PET-MAD-S 1.6 (machine-learned potential) predicts that tungsten niobium carbide (W3NbC4) [Cmm2, no. 35] has a formation enthalpy of -0.3 eV atom⁻¹.
r2SCAN+SOC predicts that TiRu3Al2 [Cmmm] has a formation enthalpy of -0.8 eV atom⁻¹.